* tetragonal As<sub>4</sub>Hg<sub>2</sub>SiSn (space group I-4, no. 82): DFT-PBEsol (remark: without LO-TO splitting) highest-frequency Γ mode without LO–TO splitting 357 1/cm
* CuScSe<sub>2</sub>, (110) thin film, thickness t ≈ 11 Å (ordered-cell indices): DFT-r2SCAN IP 5.3 eV
* hexagonal InZr<sub>5</sub> (space group P-62m, no. 189), Cd substituting for In (Cd<sub>In</sub>), 1 in every 6 substituted: DFT-r2SCAN substitution energy 0.8 eV
* In5Te2Se2S (space group R3m): SevenNet-l3i5 (machine-learned potential) second-order elastic constant C<sub>44</sub> 16.80 GPa, Hill-averaged Poisson ratio 0.328, isotropic aggregate V<sub>P</sub> 2.932 km/s, polycrystalline transverse sound velocity 1.482 km/s, Debye temperature from elastic constants 163.5 K
* monoclinic Al<sub>2</sub>NP (010) (space group Cm, no. 8), slab thickness = 6.9 Å: DFT-HSE06 IP 6.0 eV
* tetragonal LaRhScSi<sub>2</sub> (space group I-4m2, no. 119), Sn substituting for Si (Sn<sub>Si</sub>), 1 in every 10 substituted: vdW-DF-cx (remark: doubtful: it includes the strain energy of another functional's geometry) substitution energy 0.6 eV
* monoclinic Pt<sub>2</sub>Se<sub>4</sub>Te<sub>2</sub>V (space group C2/m, no. 12), S substituting for Te (S<sub>Te</sub>), 1 in every 6 substituted: rVV10 density of states N(E) averaged over approximately E<sub>F</sub> ± 0.4 eV 0.478 states/eV per atom, spin polarization P close to the Fermi level 36.80 %, net magnetic moment of the simulation cell (spin only) 3.374 μ_B, largest on-site spin moment 1.564 μ_B
* trigonal Al<sub>2</sub>CaMgPt<sub>2</sub> (space group P-3m1, no. 164), Zn substituting for Al (Zn<sub>Al</sub>), 1 in every 12 substituted: DFT-PBEsol (remark: doubtful) density of states N(E) averaged over approximately E<sub>F</sub> ± 0.4 eV 0.378 states/eV per atom
* Co<sub>3</sub>Ni<sub>2</sub>Pt<sub>4</sub>, (100) thin film, thickness t ≈ 8 Å (ordered-cell indices), Pd substitution at the outermost Pt sites: DFT-HSE06 calculated energy gap 0.0 eV
* orthorhombic CdCu<sub>2</sub>GeSe<sub>2</sub>Te<sub>2</sub> (space group Fmm2, no. 42), Br substituting for Te (Br<sub>Te</sub>), 1 in every 8 substituted: r2SCAN+SOC density of states N(E) averaged over approximately E<sub>F</sub> ± 0.4 eV 0.295 states/eV per atom
* monoclinic LuO<sub>4</sub>Y (010) (space group Cm, no. 8), slab thickness = 7.3 Å: r2SCAN+D3(BJ)-ATM IP 4.4 eV
* FrLiMgTe2 (space group I-4m2), (100) surface, 13.9 Å film: DFT-HSE06 ⟨d<sub>NN</sub>⟩ 2.961 angstrom, separation of the film's two opposite outermost atomic planes 12.54 angstrom, separation of the closest pair of atoms 2.601 angstrom
* Ga7P4As2Sb (space group R3m), Mg substituting for Ga (site 3 of 7), 1 in 21: DFT-r2SCAN lattice constant a 3.959 angstrom, c lattice constant 68.80 angstrom, average bond length at the dopant site (4 nearest neighbors) 2.564 angstrom, volumetric strain based on volume per atom 0.644 %
* tetragonal AuLa<sub>2</sub>Ni<sub>4</sub>Sb<sub>3</sub> (space group P-4m2, no. 115): DFT-PBEsol density of states N(E) averaged over approximately E<sub>F</sub> ± 0.4 eV 0.602 states/eV per atom
* RhPtPd2Ga2 (space group Pmc21), (110) surface, 10.8 Å film: DFT-PBEsol electron work function 4.8 eV
* K2PbSeTe (space group P21/m), (010) surface, 11.3 Å film: DFT-PBEsol specific surface energy 0.2 J/m2
* orthorhombic CaMgN<sub>12</sub> (space group F222, no. 22): DFT-r2SCAN Hill-averaged shear modulus G<sub>H</sub> 16.34 GPa, VRH Young's modulus 44.88 GPa, Hill-averaged Poisson ratio 0.373, isotropic aggregate V<sub>P</sub> 5.945 km/s, polycrystalline transverse sound velocity 2.675 km/s, Debye temperature from elastic constants 391.5 K
* tetragonal Pd<sub>12</sub>Sn<sub>3</sub>W (space group P4/mmm, no. 123), neutral W on the Pd site (W<sub>Pd</sub>) (site 1 of 5), relative to the pure elements, supercell of 32 atoms: r2SCAN+D3(BJ)-ATM formation energy 0.8 eV
* orthorhombic Al<sub>5</sub>AsP<sub>2</sub>Sb<sub>2</sub> (space group Imm2, no. 44): DFT-HSE06 calculated min. direct gap 1.322 eV, direction-averaged hole mass m<sub>h</sub> (harmonic mean) 0.317 m0
* tetragonal Mo<sub>2</sub>Ta<sub>3</sub> (space group I4/mmm, no. 139), Mn substituting for Mo (Mn<sub>Mo</sub>), 1 in every 10 substituted: OFR2 density of states N(E) averaged over approximately E<sub>F</sub> ± 0.4 eV 0.854 states/eV per atom
* orthorhombic FeMg<sub>2</sub>O<sub>4</sub> (space group Fddd, no. 70), neutral native O interstitial (O<sub>i</sub>), 28-atom simulation cell: DFT-PBEsol (remark: doubtful: it relaxed to a cell whose proportions differ from the given one's by over 8%) density of states N(E) averaged over approximately E<sub>F</sub> ± 0.4 eV 0.381 states/eV per atom, spin polarization P close to the Fermi level 81.49 %, net magnetic moment of the simulation cell (spin only) 16 μ_B, largest on-site spin moment 3.193 μ_B
* rhombohedral C<sub>8</sub>Ge<sub>3</sub>Si<sub>3</sub> (space group R3m, no. 160): DFT-r2SCAN lattice constant a 3.094 angstrom, c lattice constant 52.95 angstrom
* triclinic Nb<sub>4</sub>O<sub>12</sub>V (space group P1, no. 1), Ti substituting for Nb (Ti<sub>Nb</sub>) (site 2 of 4), 1 in every 8 substituted: MS-B86bl (remark: doubtful: it includes the strain energy of another functional's geometry) substitution energy -0.2 eV
* monoclinic BaCuO<sub>7</sub>Si<sub>2</sub>Sr (space group P2<sub>1</sub>, no. 4): AM05+U (remark: doubtful: it includes the strain energy of another functional's geometry) mixing energy relative to Ba<sub>2</sub>CuSi<sub>2</sub>O<sub>7</sub> and Sr<sub>2</sub>CuSi<sub>2</sub>O<sub>7</sub> in the P-421m structure 0.108 meV/atom
* hexagonal dinickel germanide (Ni<sub>2</sub>Ge) (space group P6<sub>3</sub>/mmc, no. 194), Sb substituting for Ge (Sb<sub>Ge</sub>), 1 in every 12 substituted: DFT-PBEsol density of states N(E) averaged over approximately E<sub>F</sub> ± 0.4 eV 0.579 states/eV per atom
* trigonal AuY<sub>3</sub>Zn<sub>2</sub> (11-20) (space group P-3m1, no. 164), slab thickness = 10.0 Å: mBEEF density of states N(E) averaged over approximately E<sub>F</sub> ± 0.2 eV 0.685 states/eV per atom
* cubic H<sub>6</sub>IrNaPb (space group F-43m, no. 216), Sb substituting for Pb (Sb<sub>Pb</sub>), 1 in every 4 substituted: DFT-HSE06 calculated maximum gap around the Fermi energy 1.421 eV, calculated energy of the lowest unoccupied state relative to the highest occupied state 0.744 eV, net magnetic moment of the simulation cell (spin only) 1 μ_B, largest on-site spin moment 0.215 μ_B
* monoclinic Bi<sub>2</sub>I<sub>2</sub>STe (space group Pm, no. 6), nanosheet, layer count 3: HSE06+D3 (remark: doubtful) IP 6.6 eV
* rhombohedral AsPSc<sub>2</sub> (space group R-3m, no. 166), Se substituting for P (Se<sub>P</sub>), 1 in every 13 substituted: DFT-PBEsol density of states N(E) averaged over approximately E<sub>F</sub> ± 0.4 eV 0.157 states/eV per atom
* rhombohedral Co<sub>2</sub>LaRu (11-20) (space group R3m, no. 160), slab thickness = 4.1 Å: DFT-HSE06 magnetic moment per atom 1.1 μ_B/atom
* monoclinic Cd<sub>7</sub>S<sub>3</sub>SeTe<sub>3</sub> (space group Cm, no. 8), Bi substituting for Te (Bi<sub>Te</sub>) (site 1 of 3), 1 in every 9 substituted: DFT-PBEsol (remark: doubtful) net magnetic moment of the simulation cell (spin only) 0.117 μ_B, largest on-site spin moment 0.029 μ_B
* tetragonal AgCuY (space group I4mm, no. 107), Sc substituting for Y (Sc<sub>Y</sub>), 1 in every 9 substituted: DFT-PBEsol substitution energy 0.0 eV